First-principles data

## AgCuZnAl (space group P4mm)
PBEsol results
near-Fermi-level density of states (DOS, window half-width ≈ 0.2 eV): 0.184 states/eV per atom
Fermi-surface average of vF: 11.34 10⁵ m/s
arithmetic mean of the Voigt and Reuss shear moduli: 37.49 GPa
isotropic Young's modulus in the Voigt–Reuss–Hill (VRH) scheme: 102.1 GPa
second-order elastic constant C11: 150.8 GPa
second-order elastic constant C12: 109.2 GPa

## CaLi₂ (space group Fd3̄m, cubic), using the CaAl₂ cell parameters
HSE06 results
near-Fermi-level density of states (DOS, window half-width ≈ 0.2 eV): 0.668 states/eV per atom

## Ca₂PtSn (space group P4/mmm, tetragonal)
r2SCAN+SOC results
remark: doubtful
near-Fermi-level density of states (DOS, window half-width ≈ 0.2 eV): 0.337 states/eV per atom
Fermi-surface average of vF: 8.188 10⁵ m/s

## Ca₂NiAuN (space group P4/mmm, tetragonal)
r2SCAN results
remark: doubtful: the average over energy may be far from the value at the Fermi level itself, and can even change the other way
near-Fermi-level density of states (DOS, window half-width ≈ 0.2 eV): 0.463 states/eV per atom

## Nb₂H (space group C222, orthorhombic)
HSE06 results
near-Fermi-level density of states (DOS, window half-width ≈ 0.2 eV): 0.447 states/eV per atom
Fermi-surface average of vF: 5.929 10⁵ m/s

## tricobalt nitride (space group P6̄m2, hexagonal)
r2SCAN-L results
near-Fermi-level density of states (DOS, window half-width ≈ 0.2 eV): 0.684 states/eV per atom
Fermi-surface average of vF: 2.465 10⁵ m/s
electron spin polarization in an energy window around EF: -70.09 %
maximum local spin moment: 1.948 μ_B

## TiMoReS₆ (space group Cm, monoclinic)
r2SCAN+D3(BJ) results
near-Fermi-level density of states (DOS, window half-width ≈ 0.2 eV): 0.172 states/eV per atom

## Sn₃S₂SeTe₃ (space group R3, rhombohedral)
rev-vdW-DF2 results
remark: doubtful: it relaxed to a cell whose proportions differ from the given one's by over 8%
near-Fermi-level density of states (DOS, window half-width ≈ 0.2 eV): 0.426 states/eV per atom
arithmetic mean of the Voigt and Reuss shear moduli: 9.73 GPa
isotropic Young's modulus in the Voigt–Reuss–Hill (VRH) scheme: 26.76 GPa
second-order elastic constant C11: 76.84 GPa
second-order elastic constant C12: 31.61 GPa
second-order elastic constant C13: 34.05 GPa

## tetragonal GeP (space group I4mm)
SCAN results
near-Fermi-level density of states (DOS, window half-width ≈ 0.2 eV): 0.196 states/eV per atom
Fermi-surface average of vF: 15.45 10⁵ m/s

## SrPd₂SiAs (space group I4mm, tetragonal)
r2SCAN results
near-Fermi-level density of states (DOS, window half-width ≈ 0.2 eV): 0.433 states/eV per atom
direction-averaged Drude plasma frequency: 4.626 eV
Drude ħω_p (ab-plane component): 4.013 eV
free-carrier plasma energy in the c direction: 5.657 eV
ρ × λ (directional average): 14.53 10⁻¹⁶ Ω m²
in-plane ρ0 × λ (⊥ c): 18.05 10⁻¹⁶ Ω m²

## RhGe₂ (space group Fm3̄m, cubic), using the RhSn₂ cell parameters
r2SCAN results
near-Fermi-level density of states (DOS, window half-width ≈ 0.2 eV): 0.490 states/eV per atom
Fermi-surface average of vF: 6.843 10⁵ m/s

## Ag₂AuAsSe₄ (space group I4̄, tetragonal)
r2SCAN+D3(BJ) results
near-Fermi-level density of states (DOS, window half-width ≈ 0.2 eV): 0.067 states/eV per atom

## Mn2GaSi (space group P4/mmm), on the lattice of Mn2AlSi
LDA+SOC results
near-Fermi-level density of states (DOS, window half-width ≈ 0.2 eV): 1.080 states/eV per atom
maximum local spin moment: 1.147 μ_B
magnitude of the largest atomic orbital magnetic moment: 0.024 μ_B

## ordered Nb₀.₄Ta₀.₆ (space group C2/m, monoclinic)
r2SCAN results
near-Fermi-level density of states (DOS, window half-width ≈ 0.2 eV): 1.332 states/eV per atom

## molybdenum mononitride (space group P6₃/mmc, hexagonal), -0.75% uniaxial deformation along [0001]
AM05 results
near-Fermi-level density of states (DOS, window half-width ≈ 0.2 eV): 0.372 states/eV per atom
E(ε) − E(0): 1.356 meV per atom
uniaxial stress (tension positive): -5.549 GPa

## TiGaSi (space group Cmcm, orthorhombic), +0.8% uniaxial deformation along [010]
rVV10 results
near-Fermi-level density of states (DOS, window half-width ≈ 0.2 eV): 0.533 states/eV per atom

## LaAl (space group P6₃/mmc, hexagonal), using the SrAl cell parameters
HSE06 results
near-Fermi-level density of states (DOS, window half-width ≈ 0.2 eV): 1.295 states/eV per atom

## OsNi₅ (space group Cmmm, orthorhombic)
PBEsol results
near-Fermi-level density of states (DOS, window half-width ≈ 0.2 eV): 1.383 states/eV per atom
arithmetic mean of the Voigt and Reuss shear moduli: 119.1 GPa
isotropic Young's modulus in the Voigt–Reuss–Hill (VRH) scheme: 310.3 GPa
polycrystalline Poisson's ratio ν (Hill average): 0.302
aggregate compressional wave velocity VP: 5.869 km s⁻¹
transverse wave speed cT in a polycrystalline solid: 3.123 km s⁻¹

## Sc₄SnO₂Se (space group P6̄m2, hexagonal)
optPBE-vdW results
near-Fermi-level density of states (DOS, window half-width ≈ 0.2 eV): 0.429 states/eV per atom

## Ni₂CuAl₃ (space group P3̄m1, trigonal)
PBEsol results
near-Fermi-level density of states (DOS, window half-width ≈ 0.2 eV): 0.257 states/eV per atom
arithmetic mean of the Voigt and Reuss shear moduli: 75.23 GPa
isotropic Young's modulus in the Voigt–Reuss–Hill (VRH) scheme: 195.3 GPa
second-order elastic constant C11: 294.4 GPa
second-order elastic constant C12: 114.1 GPa
second-order elastic constant C13: 77.94 GPa

## IrNiCu2 (space group P4mm)
r2SCAN results
near-Fermi-level density of states (DOS, window half-width ≈ 0.2 eV): 1.011 states/eV per atom
Fermi-surface average of vF: 2.817 10⁵ m/s
direction-averaged Drude plasma frequency: 5.063 eV
Drude ħω_p (ab-plane component): 5.519 eV
free-carrier plasma energy in the c direction: 3.999 eV
ρ × λ (directional average): 7.756 10⁻¹⁶ Ω m²

## Hf₂ZrVN₄ (space group Pmm2, orthorhombic)
BLYP results
near-Fermi-level density of states (DOS, window half-width ≈ 0.2 eV): 0.467 states/eV per atom

## NaS₂F₂ (space group C2/m, monoclinic)
r2SCAN results
near-Fermi-level density of states (DOS, window half-width ≈ 0.2 eV): 0.079 states/eV per atom

## TiSi (space group Cmcm)
r2SCAN results
near-Fermi-level density of states (DOS, window half-width ≈ 0.2 eV): 0.352 states/eV per atom
Fermi-surface average of vF: 3.421 10⁵ m/s
arithmetic mean of the Voigt and Reuss shear moduli: 97.07 GPa
isotropic Young's modulus in the Voigt–Reuss–Hill (VRH) scheme: 240.6 GPa
polycrystalline Poisson's ratio ν (Hill average): 0.239
aggregate compressional wave velocity VP: 8.146 km s⁻¹
observed: TiSi (Pnma): Young's modulus = 214.84 GPa

## YPt3P (space group I4mm)
BEEF-vdW results
near-Fermi-level density of states (DOS, window half-width ≈ 0.2 eV): 0.421 states/eV per atom

## Ta₅Hg (space group P4/mmm, tetragonal)
HSE06 results
near-Fermi-level density of states (DOS, window half-width ≈ 0.2 eV): 0.958 states/eV per atom

## Hf₂VS₃Te₃ (space group P3m1, trigonal), using the Hf₂NbS₃Te₃ cell parameters
EV93 results
near-Fermi-level density of states (DOS, window half-width ≈ 0.2 eV): 0.443 states/eV per atom
electron spin polarization in an energy window around EF: 50.94 %
maximum local spin moment: 1.591 μ_B

## Ni2CoIn3 (space group Cmmm)
r2SCAN+rVV10 results
near-Fermi-level density of states (DOS, window half-width ≈ 0.2 eV): 0.558 states/eV per atom

## MgSc₂Sn (space group P4/mmm, tetragonal)
HSE06 results
near-Fermi-level density of states (DOS, window half-width ≈ 0.2 eV): 0.752 states/eV per atom
Fermi-surface average of vF: 3.552 10⁵ m/s
arithmetic mean of the Voigt and Reuss shear moduli: 42.01 GPa
isotropic Young's modulus in the Voigt–Reuss–Hill (VRH) scheme: 104.3 GPa
second-order elastic constant C11: 121.9 GPa
second-order elastic constant C12: 24.13 GPa

## PdGa2 (space group Fm-3m)
PBEsol results
near-Fermi-level density of states (DOS, window half-width ≈ 0.2 eV): 0.372 states/eV per atom
Fermi-surface average of vF: 10.95 10⁵ m/s
arithmetic mean of the Voigt and Reuss shear moduli: 18.62 GPa
isotropic Young's modulus in the Voigt–Reuss–Hill (VRH) scheme: 52.85 GPa
second-order elastic constant C11: 125.9 GPa
second-order elastic constant C12: 100.5 GPa

## YGaH₆ (space group R3̄m, rhombohedral), -1% isotropic strain within the (0001) plane
rVV10 results
near-Fermi-level density of states (DOS, window half-width ≈ 0.2 eV): 0.085 states/eV per atom
E(ε) − E(0): 1.069 meV per atom
mean in-plane stress (negative in compression): -1.722 GPa

## MgSn2Te3 (space group P-3m1)
r2SCAN results
near-Fermi-level density of states (DOS, window half-width ≈ 0.2 eV): 0.015 states/eV per atom